When CeGeO [I4/mmm, no. 139] is calculated with DFT (r2SCAN), the calculated bandgap energy is 0.00 eV.

We ran DFT (r2SCAN) on MoW14V [Cmmm, no. 65] and found that its bare intraband plasma frequency ħω_p is 7.04 eV, its lowest bare plasma energy over all polarisations is 6.97 eV, its lowest plasmon energy ħω_pl is 15.95 eV, its solar absorptance at zero transmittance is 38 %, its visible light transmittance of a 10 nm film is 18 % and its spectral extent of optical hyperbolicity is 0.00 eV.